Calculated properties

HSE run on Ta11W (Cmmm), (010) surface, 20.8 Å film (remark: doubtful: it includes the strain energy of another functional's geometry) finished: surface energy = 2.6 J/m²
PET-OMAD-S (machine-learned potential) run on Mg2Zn2Al (P4/mbm), (100) surface, 9.9 Å film finished: surface energy = 1.0 J/m²
SevenNet-0 (machine-learned potential) run on Zr5Ni2 (C2/c), (001) surface, 9.3 Å film finished: surface energy = 1.7 J/m²
SOGGA run on Sr2BiF2 (strontium bismuth fluoride) (I4/mmm), (101) surface plane, 15.5 Å film (remark: doubtful: it includes the strain energy of another functional's geometry) finished: surface energy = 0.6 J/m²
r²SCAN run on nickel metavanadate (NiV2O6) (Amm2), (010) surface plane, 8.0 Å film finished: surface energy = 0.6 J/m²
LDA run on Ni-In-Bi compound NiIn6Bi2 (P-62m), (10-10) surface plane, 13.8 Å film (remark: doubtful: it includes the strain energy of another functional's geometry) finished: surface energy = 0.5 J/m²
LDA run on CaPb (P4/mmm), (110) surface, 10.1 Å film (remark: doubtful: it includes the strain energy of another functional's geometry) finished: surface energy = 0.6 J/m²
MACE-MPA-0 (machine-learned potential) run on ordered AgCl0.5Br0.5(110) surface (Fmm2), 8.1 Å film finished: surface energy = 0.1 J/m²
PET-OMAD-S (machine-learned potential) run on La-Zr compound LaZr8 (I4/mmm), (001) surface plane, 6.8 Å film finished: surface energy = 1.3 J/m²
HSE12s run on Ca3Mg2In2 (Immm), (010) surface, 10.0 Å film (remark: doubtful: it includes the strain energy of another functional's geometry) finished: surface energy = 0.8 J/m²
SCAN+rVV10 run on ordered AlP0.5As0.5(11-20) surface (R-3m), 9.0 Å film (remark: doubtful: it includes the strain energy of another functional's geometry) finished: surface energy = 0.9 J/m²
GGA-PBEsol run on La-Au-Al compound La2Au2Al (P4/mbm), (100) surface plane, 11.8 Å film finished: surface energy = 1.2 J/m²
BEEF-vdW run on ZnGaSnSb3 (zinc gallium tin antimonide) (Imm2), (100) surface plane, 8.8 Å film (remark: doubtful: it includes the strain energy of another functional's geometry) finished: surface energy = 0.5 J/m²
LDA run on ordered Ba0.5Sr0.5F(11-20) surface (R-3m), 11.0 Å film (remark: doubtful: it includes the strain energy of another functional's geometry) finished: surface energy = 0.4 J/m²
r²SCAN run on Cs2RbGaF6 (Fm-3m), (110) surface, 12.9 Å film finished: surface energy = 0.4 J/m²
BLYP run on Ta-Ru-Co-Zn compound TaRuCoZn (F-43m), (110) surface plane, 4.2 Å film (remark: doubtful: it includes the strain energy of another functional's geometry) finished: surface energy = 1.8 J/m²